First-principles data

compound, theory, remark, work of separation [J/m²]
rhombohedral As(0001)/cubic ZrO2(111) interface, r²SCAN+rVV10, this method failed a lab check: work of separation, 0.53